| Compound | Symmetry | System | Functional | Calculated energy band gap [eV] |
|---|---|---|---|---|
| AgAl5Ni4 | No. 123 | (110) surface plane, slab thickness = 8.1 Å | HSE06 | 0.00 |
| CuHgInTe3 | No. 8 | (010) surface plane, slab thickness = 11.1 Å | WC | 0.55 |
| BaFeP | No. 129 | (100) surface plane, slab thickness = 11.4 Å | r2SCAN | 0.00 |
| BaMgGe | P213 | - | HSE12s | 0.80 |
| Ir2SiZr | No. 63 | (001) surface plane, slab thickness = 10.3 Å | HSE06 | 0.00 |
| OScZr3 | No. 221 | - | AM05 | 0.00 |
| Cd3MgSe3Te3Zn2 | No. 8 | - | r2SCAN | 1.31 |
| stannite Ag2CdGeSe4 | - | (100) surface plane, slab thickness = 11.7 Å | HSE06 | 1.55 |
| Ba6IrO2 | No. 12 | (010) surface plane, slab thickness = 8.7 Å | SOGGA | 0.00 |
| Ir3Mg2Zn6 | - | slab cut parallel to the (100) plane, around 9 Å in thickness, indices relative to the ordered structure's axes | PBEsol | 0.00 |
| Co2Hf2In | - | slab cut parallel to the (100) plane, thickness ≈ 7 Å, indices referred to the ordered cell, Ir substituted for the outermost Co | PBEsol | 0.00 |
| MoSi2Ta2 | No. 127 | (100) surface plane, slab thickness = 13.1 Å | HSE03 | 0.00 |
| diindium sulfide | No. 157 | - | r2SCAN | 0.00 |
| FeTa4Zn | No. 124 | (101) surface plane, slab thickness = 7.8 Å | r2SCAN | 0.00 |
| CuIn3Sr | No. 107 | (100) surface plane, slab thickness = 4.5 Å | HSE06 | 0.00 |
| CoFeNi2 | No. 164 | (11-20) surface plane, slab thickness = 3.7 Å | HSE06 | 0.00 |
| CuO6Ru2 | No. 136 | - | HSE06 | 0.00 |
| MgPb5S2Se3Te | No. 107 | - | GW (G₀W₀@r2SCAN) | 0.66 |
| double perovskite AlCa2NbO6 | - | (010) surface plane, slab thickness = 10.8 Å | HISS | 5.18 |
| GaN6ScY4 | No. 12 | - | r2SCAN | 1.00 |
| Cs2STe2Zn2 | No. 12 | - | HISS+SOC | 2.45 |
| BaGe2IrRu | No. 119 | (100) surface plane, slab thickness = 12.8 Å | r2SCAN+SOC | 0.00 |
| ferruccite (sodium borofluoride) | - | (100) surface plane, slab thickness = 3.4 Å | PBEsol | 7.62 |
| Mg2Te5Zn3 | No. 119 | (100) surface plane, slab thickness = 6.6 Å | HSE12 | 2.67 |